crystal; symmetry; system; theory; remark; isotropic component of the ⁹¹Zr hyperfine tensor [MHz]
ordered Hf₀.₅Zr₀.₅O₂; Pc, monoclinic; N replacing O complexed with W replacing Hf (N_O–W_Hf), polar orthorhombic phase, Hf and Zr in alternate (001) planes, charge 0, spin 1/2, on the O site with 2 Hf and 1 Zr at a mean 2.11 Å, about C1 symmetry, nucleus: Zr with 7 O at 2.04 to 2.28 Å, 3.4 Å from the atom with the most spin; PBEsol on HSE06 geometries; "hardly checked against measurements for such a metal; the isotropic part is numerically unsure by about 3 MHz; the isotropic part lacks core polarization"; -19.3
monoclinic O₂Zr; P2₁/c, monoclinic; Cl replacing O complexed with Ga replacing Zr (Cl_O–Ga_Zr), charge -1, spin 1/2, on the O site with 3 Zr at a mean 2.09 Å, about C1 symmetry, nucleus: Zr with 6 O at 2.12 to 2.29 Å and 1 Cl at 2.51 Å, with the most spin; PBEsol on HSE06 geometries; "hardly checked against measurements for such a metal; this charge is never the stable one; much of the isotropic part may be the PAW potential's error; the isotropic part is numerically unsure by about 3 MHz; the orbital term is left out, and may be large; the isotropic part lacks core polarization"; 32.0
ZrSiO4; I41/amd; La on Zr's site next to Y on Zr's site, charge 0, spin 1, about C1 symmetry, nucleus: Zr with 8 O at 2.05 to 2.30 Å, 2.12 Å from the atom with the most spin; HSE; "the defect's images may have set the spin's place; the isotropic part is numerically unsure by about 3 MHz; the isotropic part lacks core polarization"; 5.39
monoclinic HfO₂; -; Sc replacing Hf complexed with Zr replacing Hf (Sc_Hf–Zr_Hf), charge +1, spin 1, about C1 symmetry, nucleus: Zr with 7 O at 2.04 to 2.28 Å, part of the defect, 4.53 Å from the atom with the most spin; DD-PBE0 on HSE06 geometries; "the isotropic part is numerically unsure by about 3 MHz; the isotropic part lacks core polarization"; 0.76